| crystal | case | method | remark | vertical emission energy for radiative capture of an electron by the defect in charge state 0 [eV] | Franck-Condon photoionization energy for electron release from charge -1 [eV] |
|---|---|---|---|---|---|
| monoclinic hafnia | C_O-La_Hf pair, 4-coordinate O site, mean O–Hf bond length 2.20 Å, spin-only moments 1 μB (charge 0) and 0 μB (charge -1) | DD-r²SCAN | such values missed their lab check | 1.68 | 4.02 |